formula & symmetry & case & functional & remark & result \\
\hline
C & Fd-3m & Cl on C's site, in its lowest form at each charge & DD-r2SCAN & the spin is unsure & relaxation volume (charge +1, Fermi level at the valence band top) 11.2 Å³; relaxation volume (charge +1, Fermi level at the conduction band bottom) 12.1 Å³; slope of the formation energy with tensile biaxial strain in the (001) plane (charge +1, Fermi level at the valence band top, minimum over orientations) -616 meV/%; slope of the formation energy with tensile biaxial strain in the (001) plane (charge +1, Fermi level at the valence band top, maximum over orientations) -526 meV/%; slope of the formation energy with tensile strain under uniaxial stress along [110] (charge +1, Fermi level at the valence band top, minimum over orientations) -341 meV/%; slope of the formation energy with tensile strain under uniaxial stress along [110] (charge +1, Fermi level at the valence band top, maximum over orientations) -180 meV/% \\
4H-SiC & P63mc & N on C's site next to a vacancy of Si, in its lowest form at each charge & HSE06 hybrid DFT & not checked against measurements & relaxation volume (charge -2, Fermi level at the valence band top) 1.2 Å³; relaxation volume (charge -2, Fermi level at the conduction band bottom) 0.5 Å³; slope of the formation energy with tensile biaxial strain in the (001) plane (charge -2, Fermi level at the valence band top) 25 meV/%; slope of the formation energy with tensile strain under uniaxial stress along [100] (charge -2, Fermi level at the valence band top, minimum over orientations) -22 meV/%; slope of the formation energy with tensile strain under uniaxial stress along [100] (charge -2, Fermi level at the valence band top, maximum over orientations) 57 meV/% \\
RuAl & Pm-3m & Ge on Ru's site & r2SCAN meta-GGA & - & relaxation volume (216-site supercell) 3.2 Å³; distance from the defect atom to the nearest Al atom 2.73 Å; Bader charge of the Ge defect atom -0.86 e \\
wurtzite AlN & P63mc & Zn on Al's site next to a vacancy of N, in its lowest form at each charge & DD-r2SCAN & not checked against measurements & relaxation volume (charge +1, Fermi level at the valence band top) 5.5 Å³; relaxation volume (charge +1, Fermi level at the conduction band bottom) 12.5 Å³; slope of the formation energy with tensile biaxial strain in the (001) plane (charge +1, Fermi level at the valence band top) -11 meV/%; slope of the formation energy with tensile strain under uniaxial stress along [100] (charge +1, Fermi level at the valence band top, minimum over orientations) -11 meV/%; slope of the formation energy with tensile strain under uniaxial stress along [100] (charge +1, Fermi level at the valence band top, maximum over orientations) 0 meV/% \\
monoclinic hafnium oxide & P21/c & substitutional silicon on the hafnium site, minimum-energy configuration at every charge state & DD-r2SCAN & not checked against measurements & relaxation volume (charge +1, Fermi level at the valence band top) -4.4 Å³; relaxation volume (charge +1, Fermi level at the conduction band bottom) -3.1 Å³ \\
ruthenium (Ru) & P63/mmc & ruthenium self-interstitial, ruthenium split-interstitial pair on the ruthenium sublattice, minimum-energy dumbbell found & r2SCAN meta-GGA & - & relaxation volume (96-site supercell) 26.7 Å³; vibrational formation entropy 12.8 k_B; Bader charge of the interstitial Ru atom -0.02 e \\
wurtzite GaN & P63mc & interstitial Li, in its lowest form at each charge & r2SCAN meta-GGA & not checked against measurements & relaxation volume (charge +1, Fermi level at the valence band top) 5.3 Å³; relaxation volume (charge +1, Fermi level at the conduction band bottom) 11.0 Å³; slope of the formation energy with tensile biaxial strain in the (001) plane (charge +1, Fermi level at the valence band top) -133 meV/%; slope of the formation energy with tensile strain under uniaxial stress along [100] (charge +1, Fermi level at the valence band top) -45 meV/% \\
CoSi2 & Fm-3m & Ni on Si's site & r2SCAN meta-GGA & - & relaxation volume (192-site supercell) -0.3 Å³; distance from the defect atom to the nearest Co atom 2.29 Å; Bader charge of the Ni defect atom 0.02 e \\